DFT results

According to RPA@r2SCAN, As1 B2 In2 N3 (Imm2) has a formation energy of 0.13 eV atom⁻¹.

At the PBEsol level, Br1 I6 Li1 (R-3m) shows a formation energy of -0.55 eV atom⁻¹.

According to HSE06, Hf1 Ni4 Si4 V1 (Cmmm) (remark: doubtful: it includes the strain energy of another functional's geometry) has a formation energy of -0.59 eV atom⁻¹.

At the r2SCAN+rVV10 level, Ge1 In1 Sb1 Te4 (Cm) shows a formation energy of -0.19 eV atom⁻¹.

At the r²SCAN level, Ba1 F6 Mn1 Zn1 (P312) shows a formation energy of -3.23 eV atom⁻¹.

At the PBEsol level, RuPd3Ge4 (Pm) shows a formation energy of -0.46 eV atom⁻¹.

According to SevenNet-l3i5+D3(BJ) (machine-learned potential), As7 Bi1 O12 (P1) has a formation energy of -1.17 eV atom⁻¹.

According to r2SCAN+rVV10, WSnS2Se2 (P3m1) has a formation energy of -0.40 eV atom⁻¹.

At the AM05 level, Ca1 Pd1 Sr3 (I4mm) shows a formation energy of -0.23 eV atom⁻¹.

At the PBEsol+D3(BJ) level, As1 Cs2 P1 Sr2 (P4mm) shows a formation energy of -0.83 eV atom⁻¹.

According to MACE-MPA-0 (machine-learned potential), C4 Nb1 Ta4 (I4/m) has a formation energy of -0.66 eV atom⁻¹.

According to MACE-MPA-0 (machine-learned potential), O12 Os1 Sb6 (R-3) (remark: doubtful: it includes the strain energy of another functional's geometry) has a formation energy of -1.35 eV atom⁻¹.

At the HSE06 level, Al2Si2O7 (P21/c) (remark: doubtful: it includes the strain energy of another functional's geometry) shows a formation energy of -3.03 eV atom⁻¹. Experimentally, Al2Si2O7 (metakaolinite) has a formation enthalpy of -792.7 kcal/mol (298 K).

At the HSE06 level, Hg3 Mg3 Se2 Te4 (P3m1) shows a formation energy of -0.74 eV atom⁻¹.

At the LDA level, Ag2 Ge1 S1 Te2 (Cmc21) (remark: doubtful: it includes the strain energy of another functional's geometry) shows a formation energy of 0.03 eV atom⁻¹.

At the PBEsol level, Cu1 Ga2 Te4 (Ama2) shows a formation energy of -0.20 eV atom⁻¹.